Carbon trapped by the nitrogen vacancy in hexagonal tantalum nitride [P-62m] (C adjacent to 5 Ta) was studied in DFT-r2SCAN, where its d_min(C-Ta) equals 2.07 Å and its off-centre distance of carbon from the closest ideal nitrogen site (vacated) equals 0.01 Å.